Formula; Symmetry; System; Theory; Calculated Kane energy of the transition across the least direct gap [eV]
IrBa₂H₅; P4/nmm; gap: HSE06, wavelength: 589, thickness: 500; DFT (r2SCAN); 0.17
CsNaSnSe3; Cmcm; gap: HSE06, wavelength: 589, thickness: 500; r²SCAN+rVV10; 0.00